DFT results

Crystal & Space group & Functional & Shear modulus μ [GPa] & Young's modulus [GPa] \\
\hline
PtGe$_2$ & Pnnm & r²SCAN & 61 & 158 \\